First-principles data

compound & symmetry & case & method & result \\
\hline
monoclinic ordered Cd$_{0.5}$Zn$_{0.5}$In$_{2}$O$_{4}$ & C2/m & neutral In monovacancy (VIn) (6-fold site), 28-atom host supercell & r²SCAN & average outward displacement of the defect's nearest neighbors 0.195 Å; maximum displacement of a host atom from its unrelaxed position 0.319 Å \\
orthorhombic Ni$_{3}$Al$_{2}$(100) slab & Fdd2 & 4.2 Å thick layer & HSE & density of states N(E) averaged over approximately E$_{F}$ ± 0.2 eV 0.513 states/eV per atom \\